crystal  symmetry  system  functional  remark  result
monoclinic zinc tin antimonide  Cm  -  HSE  -  density of states within about 0.4 eV of the Fermi level 0.073 states/eV per atom
rhombohedral Ti$_{7}$VC$_{4}$ (titanium vanadium carbide)  R3m  -  GGA-PBEsol  -  density of states within about 0.4 eV of the Fermi level 0.620 states/eV per atom; shear modulus (Hill average) 70.79 GPa; Young's modulus (Hill average) 183.0 GPa; elastic constant C11 284.6 GPa; elastic constant C12 98.63 GPa; elastic constant C13 66.27 GPa
orthorhombic intermetallic Sc$_{9}$Hf$_{2}$Zr  Immm  -1.5% uniaxial strain along [010]  r²SCAN  -  density of states within about 0.4 eV of the Fermi level 1.493 states/eV per atom; energy relative to the unstrained cell 0.458 meV/atom; uniaxial stress, positive in tension -0.597 GPa
tetragonal Hf$_{4}$Ge$_{4}$SeS$_{3}$  I4mm  -  GGA-PBEsol  doubtful  density of states within about 0.4 eV of the Fermi level 0.125 states/eV per atom
monoclinic intermetallic BaCa$_{3}$Ag$_{4}$Sn$_{4}$  C2  -  BLYP  -  density of states within about 0.4 eV of the Fermi level 0.332 states/eV per atom
tetragonal intermetallic Ti$_{2}$MnTl  P4/mmm  -  rSCAN  -  density of states within about 0.4 eV of the Fermi level 0.601 states/eV per atom
Nb6As5P  P-62m  on the lattice of Mo6As5P  WC  -  density of states within about 0.4 eV of the Fermi level 0.308 states/eV per atom
ScHfRh2  Fm-3m  -  r²SCAN  -  density of states within about 0.4 eV of the Fermi level 0.671 states/eV per atom
orthorhombic intermetallic MoRuAu  Fmm2  -  r²SCAN+SOC  -  density of states within about 0.4 eV of the Fermi level 0.747 states/eV per atom
TaVIr2O8  Immm  -0.5% biaxial strain in the (001) plane  HSE  -  density of states within about 0.4 eV of the Fermi level 0.117 states/eV per atom; largest spin moment on one atom 1.055 μB; energy relative to the unstrained cell 1.238 meV/atom; mean in-plane stress, positive in tension -3.761 GPa
Ge5Se6  C2/m  -  AM05  -  density of states within about 0.4 eV of the Fermi level 0.439 states/eV per atom
orthorhombic intermetallic AgAu  Pmma  -  r²SCAN  -  density of states within about 0.4 eV of the Fermi level 0.259 states/eV per atom; highest zone-centre vibration of the computed cell 163.5 cm⁻¹; energy of mixing from Au and Ag in the P63/mmc structure -77.24 meV/atom